Calculated properties

| Formula | Space group | System | Functional | Remark | Result |
|---|---|---|---|---|---|
| IrSi (iridium monosilicide) | Pnma, orthorhombic | interstitial Be | optB86b-vdW on r2SCAN geometries | not checked against measurements | solution energy of Be relative to bulk Be -0.12 eV |
| clean Rh(111) surface | - | band of the symmetric Ru-C stretch of CH bonded to two C and Ru (one mode per cell) at the reacting site after the step RuCp2 → Ru(C5H5)* + C5H5*, 1.0 nm² cell | r2SCAN+rVV10 | such values missed their lab check in r2SCAN+rVV10; the product may have lower forms | harmonic frequency ω 313 cm-1; ν̃_harm with H replaced by ²H 302 cm-1 |
| one CH4 molecule on free-standing monolayer h-BN with a 16-atom hole (four rings, fused as in pyrene) whose 10 rim atoms each carry one H | - | the relaxed defect's two sides differ, and one is called the upper, at the transition state for passing through | HSE06-D3(BJ) on r2SCAN+rVV10 geometries | the top lies outside the opening, and another way may avoid it | calculated Γ-point band gap (122-atom sheet supercell) 5.78 eV |
| amorphous indium-zinc oxide (5:1 In:Zn) | - | O atom (neighbours In at 2.01 Å (which has 5 O), In at 2.02 Å (5 O), In at 2.11 Å (6 O)), defect-free, quenched sample 7, rearranged to a lower form, 1 eV broadening, energy scale calibrated to ZnO's measured peak | r2SCAN with a full core hole | such values missed their lab check; a learned potential made the glass | O K-edge absorption threshold (taken at a cross-section of 0.25 Mb) 531.63 eV; center of gravity of the O K-edge absorption from 528 to 548 eV 538.28 eV; E_peak (O K-edge XAS, peak 1 of 4) 533.3 eV; O K-edge NEXAFS peak energy (2nd peak out of 4) 534.8 eV; energy of the 3rd of 4 peaks in the O K-edge XAS spectrum 539.3 eV; energy of the 4th of 4 peaks in the oxygen K-edge X-ray absorption spectrum 546.8 eV |
| monoclinic hafnium oxide | P2_1/c, monoclinic | P on the O site, on the 4e site with 3 Hf + 1 O neighbours at a mean 2.19 Å | r2SCAN with HSE06 band edges | a charge may not be stable; this method missed its lab check | lowest stable defect charge state -3 e |
| amorphous In-Ga-Zn oxide (In:Ga:Zn = 1:1:4) | - | O atom (bonded to 1 In and 3 Zn; 2.68 Å from the defect) at an O vacancy with one H 3.6 Å away (charge -1; as H on metal; the missing O was bonded to 2 In and 2 Zn; the metals nearest to the vacant site are In at 1.8 Å, In at 2.1 Å, Zn at 2.3 Å, Zn at 2.4 Å and In at 3.5 Å) | r²SCAN | such values missed their lab check; a learned potential made the glass; it may ionize in a larger cell; metals trap two of the electrons, and in HSE06 such forms are almost never as stable as charge +1 | oxygen-17 quadrupolar coupling C_Q 1.69 MHz; ηQ 0.18 |
| atomic N adsorbed on Ru(0001) precovered with 0.6 cymene per nm² | - | 1.59 nm² cell, cymene: p-cymene | optB88-vdW//rev-vdW-DF2 | the same calculation in rev-vdW-DF2 missed its lab check on clean surfaces; the clean surface's cell may differ in width | change in adsorption energy relative to the clean surface (positive = weaker binding) -0.06 eV |
| first transition state in the aqueous cleavage of the Ga-O bond of Ga(OH)2(H2O)-OSn(OH)3 (a cluster model of an oxide of In, Ga, Zn or Sn, such as IGZO or ITO) by H2O2 (keeping its O-O bond) | - | 3 further explicit waters, etchant at 1 mol/L, a path on which the metal first binds the new group; at this point: Ga-O forms and H transfer | B3LYP-D4/C-PCM | - | magnitude of the imaginary wavenumber 360 cm-1; length of the partially formed Ga-O bond 2.121 angstrom |
| individual Si atom on the (100) surface of Ag | - | - | RPBE | the same calculation in r2SCAN+rVV10 missed its lab check on barriers | Ea for hopping along the fast-diffusion direction 0.849 eV; barrier for replacement of a surface-layer atom by the adatom (exchange process) 0.263 eV |
| amorphous SiO2 surface bearing 4.1 OH per square nanometre | - | etch step (*O)3Si(OH) + HF(g) → (*O)2SiF(OH) + *OH (HF breaking the Si-O back bond, with a neighbouring group of the surface as the proton's relay), at a site where one Si atom starts bonded to O at 1.60, O at 1.63, O at 1.64, O at 1.64 Å, 1.45 nm² cell | RPBE//r2SCAN+rVV10 | r2SCAN+rVV10 missed its lab check on barriers; a higher saddle may lie on the way; a lower path may exist; one patch of a glass that a learned potential made; one site of one small amorphous model; the saddle covers only a later part of the step; the saddle covers only part of the step; the surface is metastable, as it has a lower form | reverse reaction barrier 1.95 eV |
| pristine (0001) surface of hexagonal La2O3 | - | ordered monolayer of the amine C12H27N (R-NH2 → RNH2*, R = dodecyl) | BEEF-vdW on rev-vdW-DF2 geometries | this kind of calculation missed its lab check | molecular areal density of lowest energy per molecule (candidates 2.99, 3.74 and 4.99) 2.99 molecules/nm² |
| reaction Ir(MeCp)(cod)* → Ir(cyclo[CCH2CH2CHCHCH2CH2CH])(MeCp)* + H* on Ir(211) precovered with 7.7 CO per nm² | - | 1.82 nm² cell, cod: 1,5-cyclooctadiene | harmonic transition-state theory on RPBE//rev-vdW-DF2 | may be too fast, as any rise to the separated fragments isn't counted | log10 of the reactive sticking coefficient at 300 °C, neglecting site blocking by the layer -53.7 |
| amorphous indium-zinc oxide (1:2 In:Zn) | - | O atom (bonded to 2 In and 2 Zn at 1.85 to 2.18 Å), defect-free, quenched sample 7 | r2SCAN with semicore states | such values missed their lab check; a learned potential made the glass | oxygen-17 quadrupolar coupling C_Q -2.15 MHz |
| the reaction Zn(C2H5)2* + WOCl4* → Zn(C2H5)2Cl* + WOCl3* on W(110) | - | - | rev-vdW-DF2 | this method puts whole depositions too far uphill; a bond is so stretched that an adsorbate may be little more than its pieces | reaction energy with each species adsorbed separately 0.46 eV |
| amorphous indium-gallium oxide (1:2 In:Ga) | - | In atom (neighbours O at 2.09, 2.10, 2.18, 2.26 and 2.27 Å; nearest metal Ga at 3.04 Å; 3.14 Å from the defect) at an O vacancy (charge +1; the missing O was bonded to 3 Ga; nearest metals Ga at 1.6 Å, Ga at 1.8 Å, Ga at 2.1 Å, In at 3.1 Å and Ga at 3.6 Å) | HSE06 on r2SCAN geometries | a learned potential made the glass; it may ionize in a larger cell; this form is never the stable one in HSE06 | spin-up minus spin-down s-electron count in the atomic PAW sphere 0.004 electrons; p spin population ρp inside the atom's PAW sphere 0.001 electrons; d-projected spin population within the atomic PAW sphere 0.001 electrons |
| vapor-phase conversion of RhCl3 into RhH(GeH3)Cl3 via GeH4 oxidative addition | - | - | ωB97M-V//ωB97X-D3(BJ) | this method missed its lab check on activation energies; a ground state's spin is unsure; part of the path wasn't followed, so the barrier may be higher | ΔH‡ (298 K, singlet, vs. separated reactants) -35.7 kJ mol⁻¹ |
| sapphire (alumina) | - | Si–C defect pair (Si_Al–C_O), charge 0, C1 symmetry, local vibrational mode: the only one, mainly a stretch of Si-C | r²SCAN | its lab check passed, but had no case like this | harmonic frequency ω 1007 cm-1; harmonic LVM frequency ω with ³⁰Si instead of ²⁸Si as the defect Si atom 1002 cm-1; harmonic LVM frequency (defect carbon as ¹³C instead of ¹²C) 976 cm-1 |
| solid Cr(C13H14)(CO)3 (C13H14 has SMILES C=CCC1C(C)=Cc2ccccc21) | - | molecular crystal, space group P21/c, 4 formula units per primitive cell | rev-vdW-DF2 | - | calculated density 1.469 g/cm^3; unique-axis length 10.170 angstrom |
| outward migration of chlorine at the aluminum-terminated θ-CuAl2(001) surface | - | 1.4 Cl atoms/nm², from its most stable site 2.15 to 5 Å deep to that up to 2.15 Å deep | BEEF-vdW + harmonic transition-state theory on rescaled rev-vdW-DF2 geometries and vibrations | not checked against measurements; metastable, as a structure with a displaced host atom lies lower | log₁₀[k(200 °C)/s⁻¹] 6.5; log₁₀[k(300 °C)/s⁻¹] 7.6; log₁₀[k(400 °C)/s⁻¹] 8.3 |
| missing O atom with 2 F atoms added, near the boundary of amorphous HfO2 on amorphous SiO2 | - | 2.0 Å into the amorphous HfO2 from interface 1 | HSE | one site in one model; involves a charge at which the stack's own anions bond to each other; this method missed its lab check | thermodynamic charge-state transition energy (+2/0) measured from the valence band top of amorphous HfO2 1.11 eV |
| gaseous WO2Cl2 | - | name: dichlorodioxotungsten | binary-encounter-Bethe (BEB) theory on G0W0 levels//ωB97X-D3(BJ) | not checked against measurements | kiz (Maxwellian, Te = 2 eV) 1.3e-16 m³/s; kiz (Maxwellian, Te = 3 eV) 1.6e-15 m³/s; kiz (Maxwellian, Te = 5 eV) 1.3e-14 m³/s; kiz (Maxwellian, Te = 10 eV) 8.1e-14 m³/s |
| a-Ga2O3 | - | Ga atom (bonded to 4 O at 1.83 to 1.90 Å), defect-free, quenched sample 8 | r2SCAN with semicore states | such values missed their lab check; a learned potential made the glass | C_Q (e²qQ/h) of ⁷¹Ga 13.5 MHz |
| amorphous indium-gallium oxide (1:1 In:Ga) | - | O atom (bonded to 1 In and 2 Ga at 1.84 to 2.05 Å), defect-free, quenched sample 8 | r2SCAN with semicore states | such values missed their lab check; a learned potential made the glass | oxygen-17 quadrupolar coupling C_Q 5.31 MHz |
| otherwise bare Si(001)-2×1 with a single-atomic-layer Ge termination | - | reaction PHC(CH3)3* → PC(CH3)3* + H* (decomposition of an adsorbed fragment; the group's H moves to a surface Ge atom that is three or more bonds from its site, and its P atom bonds to a surface Ge atom that is two bonds from its site) at the two atoms of one dimer (Ge-PHC(CH3)3 and Ge-H), 2.36 nm² cell | RPBE//r2SCAN+rVV10 | not checked against measurements | ΔE to the best-site product found -0.09 eV |
| hydrogenated amorphous silicon carbide (SiC:H) with 42% H (modelled as Si40C44H60) | - | reaction Si-CH3 + HBr → Si-Br + CH4 of one molecule with one Si-CH3 bond, at one 1.88 Å bond picked for a low transition state, with the attacked Si bonded to 4 C, and the leaving C to 3 H and 1 Si at angles of 106°, 108° and 120° to the bond | r2SCAN+rVV10 | barely checked against measurements; the glass is a bond-switching model; probably about 0.2 eV too low, to judge by coupled cluster on molecules | transition-state energy relative to the gas-phase molecule and pristine glass 1.28 eV; activation barrier ΔE‡ referenced to the molecule's most stable precursor state at the bond 0.70 eV |
| a-In–Ga–Zn–O with cation ratio In:Ga:Zn = 2:1:3 | - | In atom (bonded to 5 O at 2.14 to 2.26 Å), defect-free, quenched sample 4 | r2SCAN with semicore states | such values missed their lab check, which had only other elements; a learned potential made the glass | C_Q(¹¹⁵In) -276 MHz |
| bond cleavage in Ti(CH3)Cl3* giving Ti(CH3)Cl2* + Cl* on Si-terminated C54-TiSi2(111) after preadsorption of 17.6 Ti atoms nm⁻² | - | 1.36 nm² cell | RPBE//rev-vdW-DF2 | the program warned about an electronic state | Ea,app (from the gas-phase reactant) -3.59 eV |
| second intermediate in the aqueous cleavage of the Si-N bond of Si(NH2)F2-N(SiH3)2 (a cluster model of silicon nitride) by HF with H3PO4 | - | 3 further explicit waters, etchant at 1 mol/L, its parts already together, associative path; at this point: adduct | ωB97M-V/SMD//B3LYP-D4 | a structure keeps a stray imaginary mode | bond order (Wiberg) of the Si–N linkage to the departing fragment 0.60; intrinsic atomic orbital partial charge on the central silicon atom 1.89 e; partial charge on the leaving nitrogen from intrinsic atomic orbital analysis -1.28 e; WBI of the newly formed Si–O bond 0.41 |
| Pd2Si (palladium silicide) | P-62m, hexagonal | vacancy-assisted Ag migration, on Pd's site, paired with a vacancy of Pd | r²SCAN | not checked against measurements; activation energies built on it missed their lab check | migration barrier in all three dimensions 1.22 eV; highest transition-state energy among the impurity hops, referenced to the ground-state impurity–vacancy complex 0.34 eV |
| Al on Si's site near the interface of SiO2 on the polar faces of Al0.25Ga0.75N | - | 1.7 Å into the amorphous SiO2 from interface 1, the metal face, (0001), of Al0.25Ga0.75N against SiO2, at a site bonded to 4 O | HSE | one site in one model; this method missed its lab check | optical (vertical) defect level for charge 0 → -1, referenced to the valence band edge of Al0.25Ga0.75N 2.20 eV; E(q = -1, geometry of q = 0) − E(q = -1, relaxed geometry) 1.26 eV; optical (vertical) defect level for charge -1 → 0, referenced to the valence band edge of Al0.25Ga0.75N 0.09 eV; E(q = 0, geometry of q = -1) − E(q = 0, relaxed geometry) 0.85 eV; total mass-weighted displacement, 0/-1 4.4 amu^½ Å |
| individual Sn atom on the (0001) surface of Zn | - | - | RPBE | the same calculation in r2SCAN+rVV10 missed its lab check on metal adatoms | Eb of the adatom relative to the free atom (negative = bound) -2.005 eV |
| bare Cu(111) | - | O atom (bonded to C and Hf; one of 2 alike) of intact adsorbed Hf(OtBu)4, coverage 0.67 per nm² | r2SCAN ΔSCF on r2SCAN+rVV10 geometries | not checked against measurements | core-level O 1s binding-energy shift (relative to O bonded to C and Hf in gaseous Hf(OtBu)4, after adding the adsorbate-free surface's work function) -0.39 eV; initial-state part of the O 1s shift (relative to O bonded to C and Hf in gaseous Hf(OtBu)4, after adding the adsorbate-free surface's work function) 1.24 eV; final-state (screening) part of the O 1s shift (relative to O bonded to C and Hf in gaseous Hf(OtBu)4, after adding the adsorbate-free surface's work function) -1.63 eV |